Calculated properties

pristine (0001) facet of α-phase Al<sub>2</sub>O<sub>3</sub>, surface Al atom (bonded to 3 O, and to I of the adsorbate; 0.4 Å above the adsorbate-free surface's top heavy atom; one of 3 alike) beside intact adsorbed TiI4, coverage 0.73 × 10¹⁴ cm⁻²
functional: PBEsol ΔSCF on r2SCAN+rVV10 geometries
remark: its lab check passed, but had no case like this; partly dissociated, with a bond stretched by over 18%; at best metastable, as a reacted form is lower
E<sub>B</sub>(Al 2p3/2) − E<sub>B</sub>(substrate Al 2p3/2): 0.12 eV

In-Zn-O in the amorphous phase (In:Zn at. ratio 5:1), In atom (bonded to 6 O; 3.92 Å from the defect) at an O vacancy with one H 3.7 Å away (charge -1; as H on metal; the missing O was bonded to 3 In; the metals nearest to the vacant site are In at 1.9 Å, In at 2.0 Å, In at 2.4 Å, In at 2.7 Å and Zn at 4.0 Å)
functional: r2SCAN meta-GGA
remark: such values missed their lab check, which had only other elements; a learned potential made the glass; the structure isn't a minimum in HSE06; it may ionize in a larger cell; metals trap two of the electrons, and in HSE06 such forms are almost never as stable as charge +1
¹¹⁵In quadrupolar coupling constant C_Q: 139 MHz
electric-field-gradient (EFG) asymmetry η: 0.08

gaseous GaCpMe2, name: (cyclopentadienyl)dimethylgallium
functional: binary-encounter-Bethe (BEB) theory on G0W0 levels//ωB97X-D3(BJ)
remark: not checked against measurements
electron collisional ionisation rate coefficient in a Maxwellian plasma with kT_e = 2 eV: 9e-16 m³/s
electron collisional ionisation rate coefficient in a Maxwellian plasma with kT_e = 3 eV: 6e-15 m³/s
electron collisional ionisation rate coefficient in a Maxwellian plasma with kT_e = 5 eV: 3.4e-14 m³/s
electron collisional ionisation rate coefficient in a Maxwellian plasma with kT_e = 10 eV: 1.6e-13 m³/s

amorphous indium hafnium oxide (In:Hf = 5:1 in atomic ratio) with interstitial hydrogen, S5 (155-atom structural model)
functional: HSE06 (relaxed in HSE06) + transition-state theory with r2SCAN prefactors
remark: a learned potential made the glass; the activation energy is too high, to judge by measurements on In-Ga-Zn oxides
base-10 logarithm of the defect diffusivity in cm²/s at 100 °C in the +1 charge state: -15.3
base-10 logarithm of the defect diffusivity in cm²/s at 200 °C in the +1 charge state: -12.4
base-10 logarithm of the defect diffusivity in cm²/s at 300 °C in the +1 charge state: -10.5
base-10 logarithm of the defect diffusivity in cm²/s at 400 °C in the +1 charge state: -9.1

Ga-Zn-O in the amorphous phase (Ga:Zn at. ratio 1:5), O atom (bonded to 2 Ga and 1 Zn; 3.49 Å from the defect) at interstitial H (charge -1; as H on metal; nearest metals Zn at 1.5 Å, Zn at 2.0 Å, Zn at 2.7 Å, Zn at 2.8 Å and Zn at 3.0 Å)
functional: r2SCAN meta-GGA
remark: not checked against measurements; a learned potential made the glass; usually not the lowest form at this charge; without the cell's charged background, about 0.2 eV higher per unit of positive charge; with the core hole its sign may differ
initial-state chemical shift of the O 1s binding energy from its mean in the defect-free film: -0.33 eV
ΔE<sub>B</sub>(O 1s, initial state) with respect to the same site in the defect-free cell: -0.15 eV

amorphous In-Ga-Zn-O (In:Ga:Zn = 2:3:1), Ga atom (neighbours O at 1.75, 1.78 and 1.83 Å; nearest metal Ga at 3.16 Å; 2.06 Å from the defect) at an O vacancy (charge +2; the missing O was bonded to 2 In and 1 Ga; nearest metals In at 1.7 Å, Ga at 2.1 Å, In at 2.5 Å, Ga at 2.8 Å and Zn at 3.0 Å)
functional: r2SCAN meta-GGA
remark: such values missed their lab check; a learned potential made the glass; includes a lasting rearrangement of the glass
⁷¹Ga C_Q: 63.3 MHz
electric-field-gradient (EFG) asymmetry η: 0.26

t-HfO<sub>2</sub>:Gd (P42/nmc) with 12.5% Gd on the cation sublattice and 3.12% charge-compensating V_O on the O sublattice, on a (111) polar-phase template at 0% epitaxial strain, in its own energetically favored orientation, one Hf<sub>28</sub>Gd<sub>4</sub>O<sub>62</sub> quasirandom configuration
functional: HSE06 on r2SCAN+rVV10 geometries
remark: the same calculation in r2SCAN+rVV10 missed its lab check; the tetragonal cell is distorted, and is tetragonal only on average
energy above the polar Pca2_1 film: -8.0 meV per formula unit

amorphous In-Zn oxide (In:Zn = 1:5), O atom (bonded to 1 In and 3 Zn; 3.51 Å from the defect) at an O vacancy (charge +2; the missing O was bonded to 4 Zn; nearest metals Zn at 2.1 Å, Zn at 2.4 Å, Zn at 2.5 Å, Zn at 3.1 Å and Zn at 3.2 Å)
functional: r2SCAN meta-GGA
remark: such values missed their lab check; a learned potential made the glass; includes a lasting rearrangement of the glass
¹⁷O quadrupole coupling constant (C_Q): -2.11 MHz
electric-field-gradient (EFG) asymmetry η: 0.40

H diffusion along the coincidence interface of Rh(111) with TiN(001), 16:11 lattice match, 4.3° rotation, strains of 2.4% and -0.8% in TiN
functional: r2SCAN meta-GGA
remark: this method missed its lab check; an idealized interface
substitutional H energy relative to the most stable H site there: 0.83 eV
energy difference between interstitial H and the most stable state of H there: 0.00 eV

WSi2 (I4/mmm), Y migration by the vacancy mechanism, on W's site, paired with a vacancy of W, rich limits set by the pure elements or spontaneous vacancies, ignoring other compounds
functional: RPBE on r2SCAN geometries
remark: the same calculation in r2SCAN missed its lab check; may not be converged with the cell's size; an upper bound; diffusion in real samples may be far faster
activation energy for diffusion including vacancy formation in the tungsten-rich limit: 8.32 eV
activation energy for diffusion including vacancy formation in the silicon-rich limit: 7.41 eV

HfZrO4 (Cmmm), interstitial Mn
functional: HSE06 hybrid DFT
remark: a lower state may be missing; less sure for a partly filled d or f shell; the host's gap may be too narrow; this method missed its lab check
(+1/0) thermodynamic transition level above the valence band edge: 4.99 eV
(+1/0) thermodynamic transition level below the conduction band edge: 0.37 eV

In-Ga-O in the amorphous phase (In:Ga at. ratio 1:5), Ga atom (with a share of the trapped electrons; neighbours O at 1.96, 1.97, 2.00 and 2.05 Å; nearest metal Ga at 2.50 Å; 1.79 Å from the defect) at an O vacancy (charge 0; the missing O was bonded to 3 Ga; nearest metals Ga at 1.4 Å, Ga at 1.8 Å, Ga at 2.2 Å, Ga at 3.4 Å and Ga at 3.4 Å)
functional: r2SCAN meta-GGA
remark: such values missed their lab check; a learned potential made the glass; the sign means little, as η is near 1
⁷¹Ga C_Q: 11.4 MHz
electric-field-gradient (EFG) asymmetry η: 0.81